ZnBe3Te4 (space group I-42m), (102) surface; r²SCAN+rVV10; surface energy: 0.53 J/m2
(105)-oriented CaPt<sub>2</sub>In<sub>7</sub> surface (space group I4/mmm); r²SCAN+rVV10; surface energy: 0.97 J/m2